First-principles data

Within DFT-r2SCAN, V at the Ru(0001)/β-Si₃N₄(0001) coincidence interface (substituting on the most compressed Ru site, one solute atom per 1.58 nm², matched at 25:3 surface cells, rotated by 30°, Si3N4 strained by 2.6% and 2.6%) (remark: not checked against measurements; an idealized interface, with no sites tried inside the Si3N4) is found to have a segregation energy relative to a substitutional site in bulk Ru (negative = favorable segregation) of -0.53 eV. amorphous Sn-Zn oxide (Sn:Zn = 1:1) was studied in DFT-r2SCAN (remark: a learned potential made the glass; this method missed its lab check), where its density equals 6.20 g/cm³. Within HSE06 ΔSCF, a Ga atom (bonded to 1 O at 1.84 Å, 1 F at 1.87 Å and 2 As at 2.45 to 2.54 Å; bonded to the added F; 0.6 Å into the In0.5Ga0.5As from the interface) at a Ga dangling bond (backed by two As and one O) with added F (charge 0; at the interface) in a stack of Al2O3 on cation-terminated In0.5Ga0.5As(001) (remark: atoms' shifts narrowly missed their lab check; one small model of the interface; the alloy is an ordered stand-in) is found to have a Ga 2p core-level shift (CLS) referenced to the same atom in the defect-free cell of 0.48 eV. P-doped InGaZnO₄ (R3m, 11.1% of Zn sites substituted, 1.4×10²¹ cm⁻³) (crystal with Ga and Zn in separate layers, periodic array of neutral dopants, at the undoped r2SCAN lattice, site symmetry m, no spin-orbit coupling) was studied in TASK on r2SCAN geometries (remark: not checked against measurements; the host is distorted throughout the cell; another form is close in energy, and other methods may prefer it), where its band velocity at E_F normalised to the undoped value after correction for band folding by the dopant array equals 0.92, its retained spectral weight (unfolded band, Fermi surface) equals 88 %, its projection of the band onto P atoms at the Fermi surface equals 1.3 % and its pre-doping band weight on the replaced atom at E_F equals 0.8 %. Within ωB97X-D3(BJ), an intermediate of the gas-phase abstraction NiCl2 + GeH3 → NiCl + GeH3Cl (doublet, with both the old and the new bonds) is found to have a relative entropy at 298 K and 1 bar (vs. separated reactants) of -132.8 J/(mol K), an additional inter-reactant Ni–Ge bond distance of 2.80 Å, a Mayer bond order of the additional Ni–Ge bond between the two reactants of 0.17, a sum of Hirshfeld atomic charges Σq over the fragment from reactant 1 of -0.29 e and a total spin population on the atoms of the first reactant of 1.01. Diffusion of the As_P-V_P complex in zinc-blende gallium phosphide (path: the lowest for long-range travel, charge -1) was studied in DFT-HSE06 (remark: a rival form or path lies close; not checked against measurements), where its migration volume (positive if pressure raises the barrier) equals 7.8 Å³, its dE_m/dε for in-plane biaxial strain, (001) plane (ε > 0 in tension, min. over orientations) equals -162 meV/%, its strain derivative of the migration barrier for biaxial strain in the (001) plane (tensile positive), maximum over orientations equals 120 meV/%, its minimum strain derivative of the migration barrier over orientations, uniaxial stress along [110] (tensile strain positive) equals -119 meV/% and its upper limit over orientations of the slope of hopping barrier versus tensile strain, uniaxial loading along [110] equals 113 meV/%. Within DFT-r2SCAN, the Σ67 (337)[1-10] symmetric tilt grain boundary in rock-salt MgO (remark: not checked against measurements) is found to have a work of separation of 2.25 J/m^2. Within DFT-r2SCAN, Li_Al in ordered Ga₀.₂₅Al₀.₇₅P (P4̄3m, #215) (an ordered alloy) (remark: this charge state isn't settled) is found to have a shortest Li–P bond length, q = 0 of 2.39 Å and a displacement of Li from the lattice site in charge state 0 of 0.06 Å.